compound  space group  system  theory  remark  overall reaction energy, normalised to the number of atoms removed [eV]
a-ZrF₄  -  reaction Zr* + 4 F* + 2 Hacac(g) → Zr vacancy + ZrF2(acac)2(g) + 2 HF(g) at a top Zr atom (originally bonded to 6 F), 1.39 nm^2 surface supercell  RPBE//r2SCAN+rVV10  r2SCAN+rVV10 missed its lab check on which materials etch; one site of one small amorphous model  1.64
a-AlF₃  -  reaction Al* + 3 F* + 3 Hhfac(g) → Al vacancy + Al(hfac)3(g) + 3 HF(g) at a top Al atom (originally bonded to 5 F), 1.39 nm^2 surface supercell  ωB97M-V//r2SCAN+rVV10  r2SCAN+rVV10 missed its lab check on which materials etch; one site of one small amorphous model  2.61
NiCl₂(10-14) surface  -  reaction Ni* + 2 Cl* + SMe2(g) → Ni vacancy + NiCl2(SMe2)(g) at a top Ni atom (originally bonded to 5 Cl), 1.44 nm^2 surface supercell  r2SCAN+rVV10  not checked against measurements  2.15
adatom-bearing Rh(111)  -  reaction Rh* + 2 HCl(g) + 2 CO(g) → RhCl2(CO)2(g) + H2(g) at the added Rh atom (originally bonded to 3 Rh), 1.55 nm^2 surface supercell  rev-vdW-DF2//r2SCAN+rVV10  not checked against measurements; its electronic state is in doubt; r2SCAN+rVV10's magnetism here may be an artefact  -2.00
amorphous HfO2 with 6.7 F per nm²  -  reaction Hf* + 4 F* + HBr(g) → Hf vacancy + HfF3Br(g) + HF(g) at a top Hf atom (originally bonded to 5 F and 1 O), 1.19 nm² cell  r2SCAN+rVV10  this method missed its lab check on which materials etch; one patch of a glass that a learned potential made; the surface is metastable, as it has a lower form  4.49
β-ZrF₄(100) + 1 ZrF₄ unit  -  reaction Zr* + 4 F* + 4 Hhfac(g) → Zr(hfac)4(g) + 4 HF(g) at the added Zr atom (originally bonded to 6 F), 1.54 nm^2 surface supercell  r2SCAN+rVV10  this method missed its lab check on which materials etch  1.43
ZnF₂(110) surface  -  reaction Zn* + 2 F* + SiBr4(g) → Zn vacancy + ZnFBr(g) + SiFBr3(g) at a top Zn atom (originally bonded to 5 F), 1.65 nm^2 surface supercell  rev-vdW-DF2//r2SCAN+rVV10  r2SCAN+rVV10 missed its lab check on which materials etch  1.83
fluorinated wurtzite ZnO(10-10), with 11.9 F per nm²  -  reaction Zn* + 2 F* + 2 CH3COOH(g) → Zn vacancy + Zn(CH3COO)2(g) + 2 HF(g) at a top Zn atom (originally bonded to 4 F and 1 O), 1.34 nm² cell  ωB97M-V//r2SCAN+rVV10  r2SCAN+rVV10 missed its lab check on which materials etch; the surface is metastable, as it has a lower form  2.12
MgCl₂(10-14) surface  -  reaction Mg* + 2 Cl* + H2(g) → Mg vacancy + MgHCl(g) + HCl(g) at a top Mg atom (originally bonded to 5 Cl), 1.56 nm^2 surface supercell  ωB97M-V//r2SCAN+rVV10  r2SCAN+rVV10 missed its lab check on which materials etch  5.16
bare MgO(100)  -  reaction Mg* + 2 Hacnac(g) → Mg vacancy holding 2 H + Mg(acnac)2(g) (acnac = 4-iminopent-2-en-2-olate) at a top Mg atom (originally bonded to 5 O), 1.41 nm² cell  rev-vdW-DF2//r2SCAN+rVV10  r2SCAN+rVV10 missed its lab check on which materials etch  0.57
(111) surface of β-PbF₂  -  reaction Pb* + 2 F* + Si(CH3)3(OCH3)(g) → Pb vacancy + PbF(OCH3)(g) + SiF(CH3)3(g) at a top Pb atom (originally bonded to 7 F), 1.35 nm^2 surface supercell  RPBE//r2SCAN+rVV10  r2SCAN+rVV10 missed its lab check on which materials etch; the vacancy's form may be peculiar to r2SCAN+rVV10  2.81
crystalline MgF₂  P42/mnm  etch reaction MgF2(s) + 2 CH4(g) → Mg(CH3)2(g) + 2 HF(g)  r2SCAN+rVV10  -  8.64